Calculated properties

At the HSE06 hybrid DFT level, substitutional Si on the C site near the SiO2/4H-SiC(11-20) interface (4-fold Si-coordinated site in 4H-SiC, 0.5 Å away from interface 1) (remark: one site in one model; includes a wider rearrangement of the stack; involves a charge that breaks a bond of the interface's own; this method missed its lab check) shows a (0/-2) charge transition level above the VBM of 4H-SiC of 2.93 eV, an E_C − E(0/-2) for 4H-SiC of 0.20 eV, a (0/-2) charge transition level above the a-SiO2 VBM of 5.34 eV and an E_C − E_t (0/-2, a-SiO2) of 2.13 eV.